Computed values

HfZrCuSi4, (001) film, about 7 Å thick (on the ordered crystal's own axes), with Zn for the outermost Cu by HSE06 => electronic density of states near the Fermi level (within about 0.2 eV) 0.333 states/eV per atom
NiSi2Y2 (C2/m, #12), (010) slab, film thickness 8.3 Å by r²SCAN => electronic density of states near the Fermi level (within about 0.2 eV) 0.796 states/eV per atom
La4CoBi2 (I4/mmm), (100) surface, 9.9 Å film by HSE06 => electronic density of states near the Fermi level (within about 0.2 eV) 0.724 states/eV per atom
GaRh3 (Pm-3m, #221), (111) slab, film thickness 6.6 Å by r2SCAN+SOC => electronic density of states near the Fermi level (within about 0.2 eV) 1.108 states/eV per atom
rock salt DyS, (110) slab, film thickness 7.8 Å by GGA-PBEsol (remark: not the ground state; doubtful: the run may have ended in a false, metastable or unconverged electronic or spin state) => electronic density of states near the Fermi level (within about 0.2 eV) 3.166 states/eV per atom, spin polarisation in the vicinity of the Fermi level -89.42 %
NpPt (Cmcm) by rMS-RPBEl => electronic density of states near the Fermi level (within about 0.2 eV) 3.702 states/eV per atom, mean Fermi speed 1.058 10⁵ m/s, spin polarisation in the vicinity of the Fermi level 84.52 %, maximum atom-resolved spin moment 3.690 μB
AuBiCuIn (P3m1, #156), (11-20) slab, film thickness 4.3 Å by rev-vdW-DF2 (remark: doubtful) => electronic density of states near the Fermi level (within about 0.2 eV) 0.570 states/eV per atom
MgNi2In, (10-10) film, about 11 Å thick (on the ordered crystal's own axes), with Ga for the outermost In by HSE06 => electronic density of states near the Fermi level (within about 0.2 eV) 0.485 states/eV per atom
C2PSnTi4 (P-6m2, #187) by r²SCAN => electronic density of states near the Fermi level (within about 0.2 eV) 0.323 states/eV per atom
Hf5NbRu4 (P4/mmm, #123), (110) slab, film thickness 9.1 Å by HSE06 => electronic density of states near the Fermi level (within about 0.2 eV) 0.461 states/eV per atom
Cu4Pd5V (P4/mmm, #123), (110) slab, film thickness 8.5 Å by EV93 => electronic density of states near the Fermi level (within about 0.2 eV) 0.589 states/eV per atom, spin polarisation in the vicinity of the Fermi level 26.15 %, maximum atom-resolved spin moment 1.997 μB
FePt2Ni6 (C2/m) by r2SCAN+rVV10 => electronic density of states near the Fermi level (within about 0.2 eV) 0.879 states/eV per atom, spin polarisation in the vicinity of the Fermi level -65.04 %, maximum atom-resolved spin moment 3.204 μB